Simulation summary

Crystal & Space group & Functional & Excess enthalpy over a mechanical mixture of Cm Cu$_{2}$ZnGeSe$_{3}$Te and Cm Cu$_{2}$BeGeSe$_{3}$Te [meV/atom] \\
\hline
Be1 Cu4 Ge2 Se6 Te2 Zn1 & Pm & PBEsol & 4.375 \\